First-principles data

compound  space group  method  result
Ni₆Zn₂Ge (nickel zinc germanide)  P6̄2m, No. 189  PET-OMat-S (machine-learned potential)  elastic stiffness c44 50.91 GPa; Voigt-Reuss-Hill Poisson ratio ν_VRH 0.344; vL (polycrystal) 5.273 km s⁻¹; transverse sound velocity vt of the polycrystalline aggregate 2.574 km s⁻¹; elastic Debye temperature θD 378.7 K
Sr₃AuIn₃Ge₂ (strontium gold indium germanide)  P6̄2m, No. 189  PET-OMAD-S (machine-learned potential)  elastic stiffness c44 41.50 GPa; Voigt-Reuss-Hill Poisson ratio ν_VRH 0.223; vL (polycrystal) 3.638 km s⁻¹; transverse sound velocity vt of the polycrystalline aggregate 2.172 km s⁻¹; elastic Debye temperature θD 243.8 K
Ti₂NbSi₂ (titanium niobium silicide)  P4/mbm, No. 127  PET-MAD-S 1.6 (machine-learned potential)  elastic stiffness c44 106.4 GPa; Voigt-Reuss-Hill Poisson ratio ν_VRH 0.215; vL (polycrystal) 7.271 km s⁻¹; transverse sound velocity vt of the polycrystalline aggregate 4.383 km s⁻¹; elastic Debye temperature θD 580.9 K
Pt2NiCuAl6  P3m1  SevenNet-0 (machine-learned potential)  elastic stiffness c44 27.96 GPa; Voigt-Reuss-Hill Poisson ratio ν_VRH 0.383; vL (polycrystal) 4.949 km s⁻¹; transverse sound velocity vt of the polycrystalline aggregate 2.158 km s⁻¹; elastic Debye temperature θD 291.6 K
Sc-Zr-Rh compound Sc₅ZrRh₄  P4/mmm, No. 123  PET-OMat-S (machine-learned potential)  elastic stiffness c44 50.79 GPa; Voigt-Reuss-Hill Poisson ratio ν_VRH 0.288; vL (polycrystal) 5.244 km s⁻¹; transverse sound velocity vt of the polycrystalline aggregate 2.861 km s⁻¹; elastic Debye temperature θD 361.1 K
Hf₂SiGeO₈  I4̄m2, No. 119  HSE06  elastic stiffness c44 105.2 GPa; Voigt-Reuss-Hill Poisson ratio ν_VRH 0.301; vL (polycrystal) 7.162 km s⁻¹; transverse sound velocity vt of the polycrystalline aggregate 3.818 km s⁻¹; elastic Debye temperature θD 569.9 K
K₂MgGeS₄  I4̄2m, No. 121  SevenNet-l3i5 (machine-learned potential)  elastic stiffness c44 5.58 GPa; Voigt-Reuss-Hill Poisson ratio ν_VRH 0.312; vL (polycrystal) 3.760 km s⁻¹; transverse sound velocity vt of the polycrystalline aggregate 1.964 km s⁻¹; elastic Debye temperature θD 223.5 K
TaSnSe2  P-6m2  MACE-MPA-0 (machine-learned potential)  elastic stiffness c44 8.10 GPa; Voigt-Reuss-Hill Poisson ratio ν_VRH 0.335
GaAl₃P₃Bi  R3m, No. 160  HSE06  elastic stiffness c44 39.21 GPa; Voigt-Reuss-Hill Poisson ratio ν_VRH 0.256; vL (polycrystal) 5.699 km s⁻¹; transverse sound velocity vt of the polycrystalline aggregate 3.263 km s⁻¹; elastic Debye temperature θD 379.9 K
Ti-W-Mn compound TiW₂Mn  F4̄3m, No. 216  r2SCAN  elastic stiffness c44 82.76 GPa; Voigt-Reuss-Hill Poisson ratio ν_VRH 0.324; vL (polycrystal) 5.352 km s⁻¹; transverse sound velocity vt of the polycrystalline aggregate 2.730 km s⁻¹; elastic Debye temperature θD 373.4 K
Pt-Pd compound Pt₇Pd₂  P3̄1m, No. 162  PET-OMat-S (machine-learned potential)  elastic stiffness c44 34.65 GPa; Voigt-Reuss-Hill Poisson ratio ν_VRH 0.416; vL (polycrystal) 3.869 km s⁻¹; transverse sound velocity vt of the polycrystalline aggregate 1.468 km s⁻¹; elastic Debye temperature θD 198.8 K
Co2Al3  I4/mmm  PET-OMat-S (machine-learned potential)  elastic stiffness c44 122.5 GPa; Voigt-Reuss-Hill Poisson ratio ν_VRH 0.297; vL (polycrystal) 6.649 km s⁻¹; transverse sound velocity vt of the polycrystalline aggregate 3.571 km s⁻¹; elastic Debye temperature θD 512.6 K
MgHfNi2Bi2  I-42d  PET-OMat-S+D3(BJ) (machine-learned potential)  elastic stiffness c44 53.32 GPa; Voigt-Reuss-Hill Poisson ratio ν_VRH 0.254; vL (polycrystal) 4.060 km s⁻¹; transverse sound velocity vt of the polycrystalline aggregate 2.332 km s⁻¹; elastic Debye temperature θD 286.3 K
Y-Fe-Al compound Y₂Fe₃Al  P6₃/mmc, No. 194  MACE-MPA-0 (machine-learned potential)  elastic stiffness c44 34.32 GPa; Voigt-Reuss-Hill Poisson ratio ν_VRH 0.287; vL (polycrystal) 4.867 km s⁻¹; transverse sound velocity vt of the polycrystalline aggregate 2.661 km s⁻¹; elastic Debye temperature θD 343.3 K
La-Ag-Ga compound La₆AgGa  I4/mmm, No. 139  PET-OMat-S (machine-learned potential)  elastic stiffness c44 27.24 GPa; Voigt-Reuss-Hill Poisson ratio ν_VRH 0.265; vL (polycrystal) 2.873 km s⁻¹; transverse sound velocity vt of the polycrystalline aggregate 1.624 km s⁻¹; elastic Debye temperature θD 169.3 K
Sr-La-Pt compound SrLa₄Pt₄  I4/m, No. 87  SevenNet-l3i5 (machine-learned potential)  elastic stiffness c44 7.29 GPa; Voigt-Reuss-Hill Poisson ratio ν_VRH 0.389; vL (polycrystal) 2.732 km s⁻¹; transverse sound velocity vt of the polycrystalline aggregate 1.166 km s⁻¹; elastic Debye temperature θD 123.8 K